Sr5Mg4Zn (P4/mmm)
functional: MACE-MPA-0 (machine-learned potential)
volume: 35.3 Å^3/atom

Al2BP2As (P3m1)
functional: r2SCAN meta-GGA
lattice constant a: 3.713 Å
unit cell dimension c: 9.229 Å

Hf-Pd-Au compound Hf2PdAu3 (P4mm), (110)-oriented surface, 9.9 Å film
functional: HSE06 hybrid DFT
remark: doubtful: it includes the strain energy of another functional's geometry
surface energy γ: 1.51 J m-2

Ta2InSe2S2 (Imm2), (100) surface, 6.8 Å film
functional: DFT-LDA
electron affinity: 4.56 eV

MgAs2 (magnesium arsenide) (I4_122), Be(Mg) defect, 1 in 16
functional: HSE06 hybrid DFT
calculated largest energy gap near the Fermi level: 1.592 eV
calculated gap between the highest occupied and lowest unoccupied levels: 1.592 eV

SrAg2Te2 (P-3m1), (11-20) surface, 9.3 Å film
functional: HISS
electron affinity: 2.80 eV

HfZrO4 (Pmn21)
functional: MACE-MPA-0 (machine-learned potential)
volume: 10.4 Å^3/atom

(100) GdCuOSe surface (P4/nmm), 5.8 Å film
functional: DFT (PBEsol)
VBM depth below vacuum: 3.43 eV

CaPb4S5 (calcium lead sulfide) (I4/m), Sb(Pb) defect, 1 in 12
functional: AM05
calculated largest energy gap near the Fermi level: 1.034 eV
calculated gap between the highest occupied and lowest unoccupied levels: 0.000 eV

(100) TaAsTe surface (Immm), 7.1 Å film
functional: vdW-DF-C09
D(E) averaged from about 0.2 eV below to about 0.2 eV above EF: 0.599 states/eV per atom

Mg-Fe-Pd compound Mg2FePd9 (P4/mmm), Fe(Pd)^× defect (site 1 of 4), 48-atom cell, from the pure elements
functional: BEEF-vdW
remark: doubtful: it includes the strain energy of another functional's geometry
energy of formation: -0.18 eV

cubic cadmium telluride, Fe(Cd) defect, 1 in 16
functional: PBEsol+SOC
net magnetic moment of the simulation cell (spin only): 3.986 μ_B
largest atomic spin magnetic moment: 3.185 μ_B
largest single-atom μ_orb (magnitude): 0.131 μ_B